Simulation summary

| Crystal | Symmetry | Case | Theory | Remark | Result |
|---|---|---|---|---|---|
| bare Ge(100), with buckled dimers (p(2×2)) | - | band of the C-H stretch of CH3 bonded to N (the higher in wavenumber of 2 such; one mode per cell) at the reacting site after the step Hf(NEtMe)4 → Hf(NEtMe)3* + NEtMe*, 1.3 nm² cell | DFT (PBEsol) | not checked against measurements; another conformer than in r2SCAN+rVV10; the product may have lower forms; rough, from few k-points | infrared intensity (per cell, summed over both in-plane directions) 410 km/mol |
| dissociation of CHOH* into COH* and H* on the Si-terminated HfSi(210) surface (lattice parameters b < c < a) | - | - | RPBE//rev-vdW-DF2 | - | activation barrier from the adsorbed reactant 1.19 eV |
| clean GaP(110) | - | reaction Bi(CH3)3(g) → Bi(CH3)2* + CH3* (dissociative adsorption; Bi(CH3)2 goes to the P atom and CH3 to the Ga atom) at two bonded surface atoms (bare Ga and bare P), 1.25 nm² cell | RPBE//r2SCAN+rVV10 | not checked against measurements | adsorption energy before reaction (negative if bound) -0.01 eV; reaction energy (from the separated reactants to the product) -0.33 eV |
| MgO | Fm-3m | interstitial H, net spin 1 μB at charge 0 and 0 μB at charge -1 | HISS | one charge is never the lowest (negative U); such values missed their lab check | emission width at 0 K (hole capture at charge -1) 0.83 eV |
| isolated Mo adatom on NH-terminated TiN(111) (1 ML NH on the sites of the next N layer) | - | - | rev-vdW-DF2 | the same calculation in r2SCAN+rVV10 missed its lab check on metal adatoms; the adatom is metastable, as it's lower once it enters or rearranges the surface; it has partly or wholly broken a bond of the surface; an idealized termination | adsorption energy from the free atom (negative if bound) -4.813 eV |
| post-reaction complex of the gas-phase protolysis Co(CH2CHCH2)(CO)3 + HN(CH3)2 → Co(N(CH3)2)(CO)3 + CH3CHCH2 | - | in the singlet electronic state | PW6B95-D3(BJ)//ωB97X-D3(BJ) (ωB97X-V for some structures) | not checked against measurements | enthalpy at 298 K relative to the separated reactants 54.6 kJ/mol |
| alpha-aluminium oxide | #167 | pair made of a Mg-for-Al substitution and a Mg-for-Al substitution, charge +1, spin 3/2, about C1 symmetry, nucleus: O with 4 Al at 1.87 to 2.14 Å, 2.46 Å from the atom with the most spin | hybrid DFT (HSE06) | the ground state is unsure | principal ¹⁷O hyperfine value (smallest in size) -0.35 MHz; principal ¹⁷O hyperfine value (middle in size) 3.81 MHz; principal ¹⁷O hyperfine value (largest in size) -29.8 MHz; core-polarization part of the isotropic ¹⁷O hyperfine coupling 10.4 MHz |
| formation of [CrO2(C3H3O4)(OH)] and H2O from [CrO2(OH)2] and C3H4O4 in aqueous solution | - | ligand, in any protonation state: malonate | DLPNO-CCSD(T)/CBS//B3LYP-D4 plus ωB97M-V/SMD solvation with no outer waters | not checked against measurements, and ωB97M-V/SMD's mean absolute error on binding constants is 9.3 log units; a large T1 diagnostic | log10 of the equilibrium constant at 25 °C -2.9 |
| hexagonal lanthanum(III) oxide | #164 | pair made of a Si-for-La substitution and a Sr-for-La substitution, charge +1, spin 1/2, about C1 symmetry, nucleus: La with 7 O at 2.35 to 2.70 Å, 2.7 Å from the atom with the most spin | r2SCAN on HSE06 geometries | a lower, rearranged state exists; the isotropic part lacks core polarization | isotropic ¹³⁹La hyperfine coupling a -14.3 MHz; axial ¹³⁹La hyperfine coupling b (A∥ = a + 2b) -1.84 MHz |
| nitrogen vacancy (V_N) in the vicinity of the Si2N2O/Si(001) interface | - | d = 2.4 Å from interface 1 into a-Si2N2O, local coordination 3 × Si | TASK | one site in one model; the defect moves or rebonds away from this site; the same calculation in HSE06 missed its lab check | effective correlation energy U (charge 0) -0.81 eV |
| silicon carbide | #186 | In dopant on the Si sublattice at the C core of the 90° Shockley partial on the basal plane, 4H polytype, Burgers vector 1/3⟨1-100⟩, line along ⟨11-20⟩, glide plane (0001), core structure: glide set, with the single-period reconstruction, one defect per 12.3 Å of line | dielectric-dependent r2SCAN hybrid on r2SCAN geometries | the same calculation in r2SCAN missed its lab check in Si | binding energy to the dislocation (positive if they attract, charge -1) 1.15 eV |
| H-covered cubic TaN(100) at a coverage of 2.6 H atoms/nm², starting from the clean surface | - | lateral cell area of 0.77 nm² | r2SCAN+rVV10 | r2SCAN+rVV10's magnetism here may be an artefact; the starting surface has a lower form | number of broken back bonds in the cell 0 |